Simulation summary

formula & space group & lab value & method & remark & ΔEf [eV atom⁻¹] \\
\hline
Be2GeSiAs2P2 & P1 & - & r²SCAN & - & -0.33 \\
monoclinic Sc2Sb2Se3Te3 & Cm, #8 & - & PET-OMAD-S+D3(BJ) (machine-learned potential) & - & -0.74 \\
orthorhombic Al2Sc3Lu3N & Fmm2, #42 & - & N12 & - & -0.58 \\
monoclinic Ag4Pt4ScY3 & Cm, #8 & - & r²SCAN & - & -0.87 \\
Hf2Si & I4/mcm & formation enthalpy = -190 kJ/mol, or -0.65 eV/atom (298 K) & r2SCAN-L & doubtful: it includes the strain energy of another functional's geometry & -0.71 \\
hexagonal GaAgSc & P63/mmc, #194 & - & GAM & doubtful: it includes the strain energy of another functional's geometry & -0.24 \\
tetragonal SnGe4C2Si & I-4, #82 & - & vdW-DF3-opt1 & doubtful: it includes the strain energy of another functional's geometry & 0.46 \\
orthorhombic Nb3B4 & Immm, #71 & - & PET-OMAD-S (machine-learned potential) & - & -0.84 \\
monoclinic TiTa2O6 & Cm, #8 & - & PBEsol & - & -2.88 \\
SrAuAl & Pnma & - & MACE-MPA-0 (machine-learned potential) & - & -0.60 \\
tetragonal SnTi2Mg & P4/mmm, #123 & - & r2SCAN-L & - & -0.17 \\
Ba2MgF6 & I4/mmm & - & r²SCAN & - & -4.07 \\
tetragonal Ru2CsAs2 & I4/mmm, #139 & - & HSE06 & doubtful: it includes the strain energy of another functional's geometry & -0.48 \\
orthorhombic MnMgRbCsF6 & Pmmm, #47 & - & mBEEF & - & -3.21 \\
tetragonal Ni2Re5MnY4Si8 & I-42m, #121 & - & vdW-DF2 & doubtful: it includes the strain energy of another functional's geometry & -0.39 \\
cubic PbAgCs2Cl6 & Fm-3m, #225 & - & vdW-DF3-opt1 & - & -1.52 \\